First-principles data

Q: What does MS-PBEl give for Ta$_4$AuC$_2$Bi [P$\bar{6}$m2] (remark: doubtful: it includes the strain energy of another functional's geometry)?
A: The energy of formation is -0.26 eV per atom.

Task: estimate the r2SCAN result for V$_3$Cu [Pm$\bar{3}$m].
Answer: volume 12.9 Å³ per atom

Q: What does PBEsol+SOC give for Nb4CrCuB4 [P4/m]?
A: The calculated band gap is 0.00 eV.

Q: What does HSE06 give for TiO$_2$(B) (sheared by +6.75% between the [001] and [010] axes)?
A: The calculated band gap is 4.40 eV.
Experiment gives TiO2 (TiO2 (B), C2/m) a band gap of 3.0 eV (n-type).

Task: estimate the r2SCAN+rVV10 result for SnZrMoSe$_6$ [P3m1].
Answer: density 5.990 g/cm³, mean distance to the nearest neighbour 2.647 Å, lattice constant a 3.677 Å, lattice constant c 18.46 Å and mean distance from the Sn site to its 6 nearest neighbours 2.673 Å

Q: What does PBEsol give for Tl2PdF3Br [Amm2]?
A: The volume is 21.6 Å³ per atom.

Task: estimate the TM result for IrGa$_2$O$_6$ [Pnnm].
Answer: density of states within about 0.4 eV of the Fermi level 0.475 states/eV per atom

Task: estimate the PBEsol result for AlGa$_2$ [I4/mmm] (lattice parameters set to InGa$_2$ values).
Answer: density of states within about 0.2 eV of the Fermi level 0.413 states/eV per atom, elastic constant C11 29.32 GPa, elastic constant C12 23.41 GPa, elastic constant C13 20.76 GPa, elastic constant C33 26.20 GPa and elastic constant C44 -25.33 GPa

Q: What does r2SCAN+D3(BJ) give for C$_8$H$_6$I$_4$ [P$\bar{1}$] (at a pressure of 6 GPa)?
A: The lowest optical phonon at the zone centre (negative if imaginary) is 40.51 cm⁻¹.

Task: estimate the LDA result for C18H16N4O2 [P-1] (at 4 GPa) (remark: doubtful).
Answer: hole mass (harmonic mean over directions) 3.046 m_e

Task: estimate the HSE06 result for MnRhTe [F$\bar{4}$3m].
Answer: net moment 1.41 μB per atom

Q: What does PET-OMat-S (machine-learned potential) give for K4WO5 [I4] (+2% biaxial strain in the (110) plane)?
A: The volume is 19.2 Å³ per atom.